First-principles data

Task: estimate the the study of a defect (r2SCAN, against HSE06's band edges) result for a lutetium-site vacancy (VLu) in fergusonite lutetium tantalate (space group #15).
Answer: E_f(defect) at EF = (EV + EC)/2 for the most favorable chemical potentials 2.00 eV